Simulation summary

Sm2Gd2Cu2TiO10 (P21/c) by HSE06, on the structure from r²SCAN+U, of the electrons alone, at long wavelengths -> refractive index 2.179, birefringence Δn 0.131
RbTiO(NO3)3 (P21) by r²SCAN, of the electrons alone, at long wavelengths -> refractive index 1.627, birefringence Δn 0.076
K2Hf3O8 (P-1, #2) by r²SCAN0, of the electrons alone, at long wavelengths -> refractive index 1.713, birefringence Δn 0.222
Ti2GdTlO6 (Cmc2_1, #36) by HSE06, on the structure from r²SCAN, of the electrons alone, at long wavelengths -> refractive index 2.276, birefringence Δn 0.113
Ta2CuO6 (P2_1/c, #14) by HSE06, on the structure from r²SCAN+U, of the electrons alone, at long wavelengths -> refractive index 2.215, birefringence Δn 0.116
Sc4TaNb3O16 (Pmm2) by PBEsol, of the electrons alone, at long wavelengths -> refractive index 2.375, birefringence Δn 0.079
La4O4(O2)3 (C2/m) by HSE06, on the structure from r²SCAN+rVV10, of the electrons alone, at long wavelengths -> refractive index 2.152, birefringence Δn 0.668
GaLiAs4 (P4_1, #76) by r²SCANh, of the electrons alone, at long wavelengths -> refractive index 3.019, birefringence Δn 0.111
TaLiCs2O4 (Pca2_1, #29) by r²SCANh, of the electrons alone, at long wavelengths -> refractive index 1.705, birefringence Δn 0.003
Tl4BaSe7 (Pmn21) by r²SCAN, of the electrons alone, at long wavelengths -> refractive index 3.259, birefringence Δn 0.711
Ti6CoLaSr17Ge2O36 (I4mm, #107) by r²SCAN, of the electrons alone, at long wavelengths -> refractive index 2.140, birefringence Δn 0.095
W4Zn4Na2SiO16F6 (P-1, #2) by r²SCANh, of the electrons alone, at long wavelengths -> refractive index 1.883, birefringence Δn 0.276